{"formula": "cubic lanthanum(III) oxide", "case": "hydrogen atom occupying an oxygen lattice site", "xc": "DD-RSH-CAM", "remark": "this charge state isn't settled", "r_min(H–La), charge state q = +1 [Å]": 2.53, "hydrogen displacement from the lattice site in the +1 charge state [Å]": 0.07, "r_min(H–La), charge state q = 0 [Å]": 2.44, "hydrogen displacement from the lattice site in the 0 charge state [Å]": 0.15, "r_min(H–La), charge state q = -1 [Å]": 2.46, "hydrogen displacement from the lattice site in the -1 charge state [Å]": 0.21}